Compound  System  Method  Remark  Result
(111) face of germanium capped with hydrogen atoms  reaction GeCl2(g) + H* → GeHCl2* (insertion in a surface bond) at a surface Ge atom, 1.25 nm² cell  RPBE//r2SCAN+rVV10  not checked against measurements  binding energy before reaction (negative if bound) 0.04 eV; reaction energy from separated reactants to product -0.23 eV
α-cristobalite SiO₂(101) with 4.9 Q3 silanols (single Si-OH) per nm²  reaction O-BMe2* + O3 → O-BMe(OOOMe)* (oxidant's insertion; following O-H* + BMe3 → O-BMe2* + CH4; the grafted B is bonded to one O of the surface), 1.63 nm² cell  rev-vdW-DF2//r2SCAN+rVV10  not checked against measurements  binding energy before reaction (negative if bound) -0.24 eV; best-site reaction energy, separated reactants to product (best of the sites found) -3.22 eV